(101)-oriented α-cristobalite SiO<sub>2</sub> with a single-silanol surface concentration of 4.9 × 10¹⁴ cm⁻², C atom (bonded to H and 3 C; one of 3 alike) of intact adsorbed La(iPrCp)3, adsorbate coverage of 0.61 per nm² by HSE06 ΔSCF on r2SCAN+rVV10 geometries (remark: not checked against measurements) => core-level C 1s binding-energy shift (relative to C bonded to H and 3 C in gaseous La(iPrCp)3) -0.52 eV
hydroxylated (-111) surface of monoclinic HfO<sub>2</sub> with 2.3 terminal and 2.3 bridging OH groups per nm², C atom (in C3H9HfNO; bonded to 3 H and N) of the adsorbed product of the step (O)2Hf(NEtMe)2* + H2O → (O)2Hf(NEtMe)(OH)* + HNEtMe (earlier: Hf(NEtMe)4 binds at O-H and loses NEtMe as HNEtMe, then the grafted group loses NEtMe as HNEtMe to another O-H), adsorbate coverage of 0.76 per nm² by r2SCAN ΔSCF on r2SCAN+rVV10 geometries (remark: not checked against measurements; the product may have lower forms) => core-level C 1s binding-energy shift (relative to C bonded to 3 H and N in gaseous Hf(NEtMe)4) -0.13 eV, initial-state part of the C 1s shift (relative to C bonded to 3 H and N in gaseous Hf(NEtMe)4) 0.41 eV, final-state (screening) part of the C 1s shift (relative to C bonded to 3 H and N in gaseous Hf(NEtMe)4) -0.54 eV